First-principles data

Task: estimate the HSE06 on r2SCAN+rVV10 geometries result for the 180-degree domain wall lying in (110) in ferroelectric Pca21 HfO₂ (with the tetragonal pattern reversed and the polar layers shifted by half a cell) (remark: not checked against measurements).
Answer: domain wall energy per unit area 763.5 mJ/m² and areal energy barrier for the whole domain wall to move by one step, oxygen not leaving its cation tetrahedron 124.5 mJ/m²

Task: estimate the HISS result for Si on As's site next to a vacancy of As in zinc-blende GaAs (F-43m) (net spin 1 μB at charge +1 and 0 μB at charge 0) (remark: one charge is never the lowest (negative U); one vibration describes it poorly; such values missed their lab check).
Answer: accepting-mode phonon energy ħΩ for charge state +1, along the +1/0 configuration coordinate 11 meV, Huang–Rhys factor in charge state 0, starting from the geometry of charge state +1 54, accepting-mode phonon energy ħΩ for charge state 0, along the +1/0 configuration coordinate 11 meV and luminescence band width at 0 K for capture of an electron by the defect with charge +1 0.13 eV

Task: estimate the rev-vdW-DF2//r2SCAN+rVV10 result for the removal of one surface atom as H2O(g) on initially uncovered monoclinic-phase WO₃ (001) facet following adsorption of 3.7 HF per square nanometre (surface area of 1.08 nm² per cell) (remark: not checked against measurements; an upper bound).
Answer: lowest removal energy found among the sites, with any ligands supplied by the surface 1.20 eV

Task: estimate the r2SCAN with HSE06 band edges result for a Rh-for-Ca substitution (Rh_Ca) in fluorite CaF₂ (remark: a further charge may be stable; a charge may not be stable).
Answer: minimum stable charge q_min -5 e

Q: What does rev-vdW-DF2//r2SCAN+rVV10 give for the reaction Si-O-H* + GaMe3 → Si-O-GaMe2* + CH4 (next cycle's ligand exchange; following O-H* + SiCl4 → O-SiCl3* + HCl and then O-SiCl3* + H2O → O-SiCl2(OH)* + HCl and then O-SiCl2(OH)* + H2O → O-SiCl(OH)2* + HCl and then O-SiCl(OH)2* + H2O → O-Si(OH)3* + HCl; the grafted Si is bonded to one O of the surface) on α-cristobalite SiO2(101) with 4.9 single silanols per nm² (1.63 nm² cell) (remark: not checked against measurements)?
A: The reactant Ead (negative for exothermic adsorption) is -0.70 eV, the ΔE_rxn (separated reactants → separated products) is -1.39 eV, the energy of the separated products relative to the separated reactants for the best site identified is -1.64 eV, the reaction energy from isolated reactants to adsorbed products (before desorption) is -1.49 eV and the desorption energy of the gaseous byproduct is 0.10 eV.

Task: estimate the B3LYP-D4/C-PCM with no outer waters result for aqueous [Ca(C5H7O2)(OH)(H2O)3] (distorted octahedral, singlet, ligand bound by 2 carbonyl O; ligand, in any protonation state: acetylacetonate).
Answer: bond length between calcium and the ligand's carbonyl O 2.314 Å, bond distance between calcium and the hydroxyl oxygen 2.214 Å, shortest Ca–OH2 bond length 2.426 Å and longest Ca–OH2 bond length 2.457 Å

Q: What does HSE06 on r2SCAN+rVV10 geometries give for polar orthorhombic HfO₂ (space group Pca2_1) with 6.25% of the cations replaced by Ca and 12.5% by Ta (zero stress, single Hf₂₆Ta₄Ca₂O₆₄ SQS, homogeneous polarization switching via the tetragonal phase) (remark: not checked against measurements)?
A: The ferroelectric switching energy barrier is 64.0 meV per formula unit.

Task: estimate the r2SCAN+rVV10 result for the reaction NH3(g) + C2H5* → NH2* + C2H6(g) (exchange with a surface group; the molecule's H atom bonds to the surface group's C atom, and the rest of the molecule stays on the surface) at a surface Ga atom on otherwise clean (10-10)-oriented GaN surface (adjacent N-H group, surface supercell of 1.32 nm²).
Answer: d(H–C) at the TS (bond formed) 1.27 Å, TS bond length of the N–H bond that is cleaved 1.56 Å, TS bond length of the Ga–C bond that is cleaved 2.24 Å and lower bound on the imaginary frequency of the transition state 843 cm^-1

Task: estimate the r2SCAN on HSE06 geometries result for B on Si's site next to F on O's site in HfSiO4 (I41/amd) (charge -1, spin 1/2, about Cs symmetry, nucleus: B with 3 O at 1.44 to 1.46 Å, part of the defect and with the most spin) (remark: this charge is never the stable one; the sign means little, as η is near 1).
Answer: nuclear quadrupole coupling constant of ¹¹B -0.56 MHz

Q: What does r²SCAN give for an O atom (bonded to 1 In and 3 Zn at 1.95 to 2.14 Å) in amorphous InZnO_x (In/Zn = 1/3) (quenched sample no. 7, free of defects) (remark: such values missed their lab check; a learned potential made the glass)?
A: The ¹⁷O quadrupolar coupling constant C_Q is 1.70 MHz and the electric-field-gradient (EFG) asymmetry η is 0.75.

Task: estimate the r²SCAN result for the Si–vacancy complex (Si_Y–V_O) in bixbyite Y₂O₃ (q = +1, 6-fold coordinated Y site, host Y–O bond lengths 2.25–2.33 Å) (remark: such values missed their lab check).
Answer: O 1s initial-state CLS (binding-energy scale, perfect-crystal reference) of one atom at a distance of 3.5 Å from the defect centre 0.41 eV, O 1s initial-state CLS (binding-energy scale, perfect-crystal reference) of one atom at a distance of 3.9 Å from the defect centre 0.20 eV, initial-state O 1s BE shift vs. pristine bulk (one atom at 4.6 Å from the defect center, lower-valued of 2 distinct environments there) 0.19 eV and initial-state O 1s core-level shift (CLS, binding-energy scale) from pristine bulk for one atom in the shell 4.6 Å from the defect center, higher in value of the shell's 2 site classes 0.27 eV

Q: What does LDA give for O-deficient t-ZrO₂ (P42/nmc) with 1.56% of O sites vacant and uncompensated (epitaxially matched to polar-phase (001) at +2% in-plane biaxial strain, oriented to minimize its own energy, Zr₃₂O₆₃ cell) (remark: the same calculation in r2SCAN+rVV10 missed its lab check; the tetragonal cell is distorted, and is tetragonal only on average)?
A: The energy difference from the polar Pca2_1 film, E − E_film(Pca2_1) is -17.0 meV per formula unit.

Task: estimate the ωB97M-V/SMD//B3LYP-D4 result for ring SiF₂O(SiH₂O) (cluster model of strained SiO₂), Si-O bond of SiF₂-O, hydrolysis in water assisted by H₃PO₄ (3 additional explicit water molecules, 1 M etchant, associative mechanism) (remark: this method missed its lab check; the change with temperature is unreliable; rough, as its top isn't a saddle).
Answer: ΔG‡(80 °C, largest rise from reactants or any earlier minimum) 39.4 kJ mol⁻¹, base-10 logarithm of the per-bond Eyring rate in s⁻¹ at 80 °C and an etchant concentration of 1 mol L⁻¹ 7.0, ΔG‡(160 °C, largest rise from reactants or any earlier minimum) 53.4 kJ mol⁻¹ and base-10 logarithm of the per-bond Eyring rate in s⁻¹ at 160 °C and an etchant concentration of 1 mol L⁻¹ 6.5

Task: estimate the r2SCAN on HSE06 geometries result for the Y–O complex (Y_Al–Oᵢ) in α-Al₂O₃ (charge -1, spin 1/2, about C1 symmetry, nucleus: Y with 7 O at 2.09 to 2.30 Å, part of the defect, 3.87 Å from the atom with the most spin) (remark: this charge is never the stable one).
Answer: N↑ − N↓ in the atom's Voronoi cell 0.013 electrons

Q: What does G0W0@ωB97X-D3(BJ)//ωB97X-D3(BJ) give for gaseous CH2NHMe (name: methylaminomethyl radical) (remark: not checked against measurements)?
A: The negative of the energy of occupied level 1 relative to vacuum, counted from the highest, degenerate levels grouped is 6.7 eV, the negative of the energy of occupied level 2 relative to vacuum, counted from the highest, degenerate levels grouped is 10.3 eV, the negative of the energy of occupied level 3 relative to vacuum, counted from the highest, degenerate levels grouped is 11.7 eV, the negative of the energy of occupied level 4 relative to vacuum, counted from the highest, degenerate levels grouped is 13.6 eV, the negative of the energy of occupied level 5 relative to vacuum, counted from the highest, degenerate levels grouped is 13.9 eV and the negative of the energy of occupied level 6 relative to vacuum, counted from the highest, degenerate levels grouped is 15.2 eV.

Q: What does PBEsol on r2SCAN geometries give for a Ta-for-vanadium substitution (Ta_V) in AlV₂C (P6₃/mmc) (remark: not checked against measurements)?
A: The defect formation energy of dissolved Ta, chemical potentials fixed by bulk Ta and bulk V is 0.25 eV.

Q: What does HISS give for a C-for-O substitution (C_O) in wurtzite ZnO (P6₃mc) (total spin moment of 2 μB in the 0 charge state and 1 μB in the -1 charge state) (remark: the carrier changes its orbital on the way; such barriers missed their lab check, and real ones can be far lower)?
A: The classical barrier to electron trapping by the defect in charge state 0, from configuration-coordinate curves is 0.01 eV, the nonradiative electron capture barrier in the Marcus approximation, charge state 0 before capture is 0.01 eV and the activation barrier for capture of a hole at charge -1, Marcus model is 1.15 eV.

Q: What does LAK on r2SCAN geometries give for an O atom (bonded to 1 In and 2 Ga; 2.59 Å from the defect) at an O vacancy with one H 2.8 Å away (charge -1; as H on metal; the missing O was bonded to 2 In and 2 Ga; the metals nearest to the vacant site are In at 1.8 Å, Ga at 1.9 Å, In at 2.2 Å, Ga at 2.5 Å and Ga at 3.6 Å) in amorphous In-Ga oxide (In:Ga = 2:1) (remark: such values missed their lab check; a learned potential made the glass; metals trap two of the electrons, and in HSE06 such forms are almost never as stable as charge +1; includes a lasting rearrangement of the glass)?
A: The ¹⁷O quadrupolar coupling constant C_Q is 4.17 MHz.

Task: estimate the HSE06 result for an O atom (bonded to 3 Hf at 1.98 to 2.27 Å; 3.7 Å from the defect's centre; 2.1 Å into the amorphous HfO2 from the interface) at an O vacancy (charge +2; 2.7 Å into the amorphous HfO2 from the interface) in a stack of Si(001) with an overlayer of HfO₂ (remark: one small model of the interface; includes a wider rearrangement of the stack; atoms move off their sites).
Answer: ground-state intrinsic atomic orbital charge q_IAO of O -0.73 e

Q: What does HSE06 give for a vanadium-for-Ta substitution in ferroelectric TaLiO₃ (R3c)?
A: The nearest-neighbor V-O distance (charge state -3) is 2.06 Å and the off-centre displacement of the V atom at charge -3 is 0.10 Å.

Task: estimate the HISS result for near-interface N vacancy in Si₃N₄/Si(111) (at a depth of 5.4 Å in amorphous Si₃N₄ from interface 1, 3-fold coordinated by Si) (remark: one site in one model; shallow levels aren't counted; the defect moves or rebonds away from this site).
Answer: ground-state charge state in the p-type limit (EF at the Si VBM) 1 e and equilibrium charge state at EF = EC in Si -1 e

Q: What does rev-vdW-DF2 give for the band of the rock of CH3 bonded to N (mixed with the antisymmetric deformation of CH3 bonded to N; the highest in wavenumber of 3 such; 4 modes per cell) at the reacting site after the step Ti(NMe2)4 → Ti(NMe2)3* + NMe2* on bare Ir(111) (1.0 nm² cell) (remark: such values missed their lab check in r2SCAN+rVV10; the product may have lower forms)?
A: The intensity-weighted mean harmonic frequency is 1221 cm^-1.

Q: What does r2SCAN-D4//ωB97X-D3(BJ) give for the electron-induced fragmentation of a free PH₂(NiPr₂) molecule into PH₂ + NiPr₂⁺ + 2e⁻ with the ion in a rearranged structure (remark: not checked against measurements)?
A: The thermodynamic threshold (T = 0 K) is 7.13 eV.

Q: What does r2SCAN+rVV10 give for wurtzite AlN alloyed with Ca and Ti at 16.7% and 16.7% of the cation sites, respectively ((0001) layer, 0% biaxial strain, one quasi-random Al₃₂Ca₈Ti₈N₄₈ structure, lowest polarization-inversion path found with no constraint on the path, 48 formula units)?
A: The volume per cation at the transition state is 23.45 Å³, the transition-state c/a ratio is 1.578 and the calculated band gap (at the transition state) is 1.85 eV.